DFT (PBE) predicts that Ni3PtRu3Ge4 (space group P3m1) (-0.75% (0001) biaxial strain) has a density of states within about 0.4 eV of the Fermi level of 0.710 states/eV per atom.